{"compound": "YAg5", "space_group": "F-43m", "system": "neutral Y vacancy, 24-atom cell", "method": "DFT (LDA)", "density of states within about 0.4 eV of the Fermi level [states/eV per atom]": 0.469}
{"compound": "CN", "space_group": "Pnnm, #58", "system": "gallium incorporated on the carbon sublattice, 1 in 32", "method": "r2SCAN+D3(BJ)-ATM", "net spin moment of the cell [μB]": 1, "largest spin moment on one atom [μB]": 0.159}